When a free-standing (011) film of 8 cation layers cut from polar orthorhombic (Pca21) ZrO2 (polar axis c, with 3 H2O taken up on each face and 1 × (H⁺ taken off on the positive face and H⁺ added on the negative face) per 38 Å² cell) is calculated with r2SCAN+rVV10 (remark: not checked against measurements), the mean bond length of O bound to 2 cations (at the polarization's positive face) is 2.01 Å and the mean Bader charge of O bound to 2 cations (at the polarization's positive face) is -1.28 e.

We ran r2SCAN+rVV10 on a substrate-free ultrathin HfO₂ film (polar orthorhombic Pmn21 parent phase, (011) orientation, 5 cation layers) (indexed on a 3.4 × 5.1 × 3.8 Å cell, at -1.5% biaxial strain, bare, faces named by its polarization as cut) (remark: not checked against measurements; the film left that phase as it relaxed, and what it became depends on the search) and found that its mean bond length of O bound to 2 cations (at the polarization's positive face) is 1.97 Å, its mean Bader charge of O bound to 2 cations (at the polarization's positive face) is -1.22 e, its mean bond length of O bound to 3 cations (at the polarization's positive face) is 2.12 Å, its mean Bader charge of O bound to 3 cations (at the polarization's positive face) is -1.33 e, its mean bond length of O bound to 4 cations (at the polarization's positive face) is 2.18 Å and its mean Bader charge of O bound to 4 cations (at the polarization's positive face) is -1.35 e.